{"compound": "orthorhombic lead telluride (PbTe)", "space_group": "Cmcm", "method": "GGA-PBEsol", "cell parameter a [Å]": 4.467, "cell parameter along the b axis [Å]": 7.712, "c-axis length [Å]": 7.831}
{"compound": "YHf2N3", "system": "(11-20) film, about 10 Å thick (on the ordered crystal's own axes)", "method": "GGA-PBEsol", "cell parameter a [Å]": 5.617, "cell parameter along the b axis [Å]": 8.033, "nearest-neighbor distance averaged over all atoms [Å]": 2.193, "out-of-plane distance between the outermost atoms [Å]": 8.529}